Computed values

interstitial H near the interface of amorphous La2O3 on amorphous HfO2, 0.1 Å into the amorphous La2O3 from interface 1, bonded to 1 O at charge +1, bonded to 1 Hf + 2 La at charge -1 | hybrid DFT (HSE06) (remark: one site in one model; a metastable level; the H stays a proton, with its electrons on the stack's own atoms; this method missed its lab check) | E(0/-1) − EV, with EV of amorphous HfO₂: 2.70 eV | trap level (0/-1) below EC of a-HfO₂: 2.86 eV
decomposition of *(CH₃)₂NNH₂ to *N(CH₃)₂ and *NH₂ on PF₃-modified Ru(0001) (PF₃ coverage 2.9 nm⁻²), slab cell with a surface area of 1.02 nm² | harmonic transition-state theory on RPBE//rev-vdW-DF2 (remark: any barrier to entering the layer is left out; may be too fast, as any rise to the separated fragments isn't counted) | log10 of the reactive uptake coefficient at 300 °C, excluding site blocking by the layer: -4.1
Gd/F co-doped o-HfO₂ (nonpolar Pbcn, Gd on 12.5% of cation sites, F on 6.25% of anion sites), relaxed lattice parameters and positions (zero stress), one Hf₂₈Gd₄O₆₀F₄ SQS, no configurational averaging | HSE06 on r2SCAN+rVV10 geometries (remark: not checked against measurements; 4f levels left out) | calculated electronic band gap (counting any defect levels): 6.51 eV
first intermediate in the aqueous cleavage of the Si-O bond of SiF3-OTi(OH)3 (a cluster model of a silicate of Ti) by HF, 3 further explicit waters, etchant at 1 mol/L, associative path; at this point: adduct | ωB97M-V/SMD//B3LYP-D4 | Wiberg bond order between the central Si and the leaving O: 0.70 | IAO partial charge of the central Si: 2.04 e | IAO partial charge of the leaving oxygen atom: -0.85 e
m-HfO₂, substitutional W on the Hf site neighboring substitutional Si on the Hf site (WHf–SiHf), charge -2, spin 1, about C1 symmetry, nucleus: O with 1 Si at 1.67 Å and 2 Hf at 2.11 to 2.19 Å, 4.43 Å from the atom with the most spin | r2SCAN on HSE06 geometries (remark: may be spin-contaminated) | ¹⁷O CQ: -3.14 MHz | spin-up minus spin-down electron count in the atom's Voronoi cell: -0.050 electrons
substitutional platinum on an titanium site in a-TiSi, averaged over sites | PBEsol on r2SCAN geometries (remark: not checked against measurements; a learned potential made the glass) | ΔE_sub, reference: bulk Pt, bulk Ti: 0.17 eV
the reaction Si3H8* → SiH3SiHSiH3* + H* on Si-terminated tetragonal WSi2(112) precovered with 9.6 Si per nm², 1.24 nm² cell | harmonic transition-state theory on RPBE//rev-vdW-DF2 (remark: the surface itself rearranges) | log10 of the reverse rate constant in s⁻¹ at 300 °C, per site at unit coverages: -1.6
SiH₂I₂* → SiH₂I* + I* on Si-terminated NbSi₂(101̄2) with 5.2 I nm⁻² preadsorbed, slab cell with a surface area of 1.53 nm² | rev-vdW-DF2 (remark: not checked against measurements; the surface itself rearranges; an adsorbed state may be short-lived) | reaction energy relative to isolated adsorbed species, without coadsorbate interactions: -0.78 eV
gas-phase abstraction by OH from Ru(cymene)(chd), giving Ru(cyclo[C(CH(CH₂)(CH₃))CHCHC(CH₃)CHCH])(chd) and H₂O, chd: 1,3-cyclohexadiene, cymene: p-cymene | ωB97X-D3(BJ) | 298 K reaction entropy at 1 bar: 14.5 J/(mol K) | change in zero-point energy on reaction: -6.0 kJ mol⁻¹
m-ZrO₂, substitutional Cl on the O site neighboring substitutional Ca on the Zr site (ClO–CaZr), charge 0, spin 1/2, on the O site with 3 Zr at a mean 2.09 Å, about C1 symmetry, nucleus: Cl with 3 O at 2.43 to 2.68 Å, 3 Zr at 2.48 to 2.87 Å and 1 Ca at 2.59 Å, part of the defect, 2.43 Å from the atom with the most spin | PBEsol on HSE06 geometries (remark: this charge is never the stable one; the isotropic part lacks core polarization; in a test radical the isotropic part was over 25% off the all-electron value) | a_iso(³⁵Cl): 45.2 MHz | anisotropic ³⁵Cl hyperfine parameter b (A∥ = a + 2b): 34.1 MHz
alpha-quartz GeO₂ (P3₁21), substitutional Y on the Ge site neighboring substitutional Si on the Ge site (YGe–SiGe), charge -1, C1 symmetry, local vibrational mode: the 2nd highest of 7, in a phonon gap | DFT (r2SCAN) (remark: its lab check passed, but had no case like this; the structure may be metastable in r2SCAN) | Δω_harm (²⁸Si→³⁰Si at defect Si): -6.3 cm^-1
wz-CdS (P6_3mc) with I substituting on 6.25% of the S sites, 1.2×10²¹ cm⁻³, ordered neutral dopants, r2SCAN+rVV10 lattice parameters of the pristine host, spin-orbit coupling neglected | TASK on r2SCAN geometries (remark: the same calculation in HSE06 missed its lab check) | optical bandgap increase with EF raised rigidly in the undoped host bands to give the same electron count: 1.312 eV | optical mass m_opt of the unperturbed host bands filled to the same electron concentration: 0.530 m_0 | unscreened intraband plasma energy ħω_p of the dopant-free host with the Fermi level rigidly shifted to the same electron density: 1.80 eV